Calculations on Zn at the Σ9 (114)[1-10] symmetric tilt grain boundary in bcc W (substituting for W, 2.35 solute atoms per nm²) with LAK + Landauer transport (remark: the same calculation in r2SCAN missed its lab check on pure metals' clean boundaries; may not be converged) yield a RA_doped − RA_clean of -0.020 fΩ m², an AR of 1.52 fΩ m², a mean reflection coefficient for electrons of 53.8 % and an area-normalised Landauer conductance, G/A of 0.3537 ×10¹⁵ S/m².